{"formula": "InYPo₂", "sg": "R-3m", "xc": "TM", "calculated VBM–CBM gap [eV]": 0.0}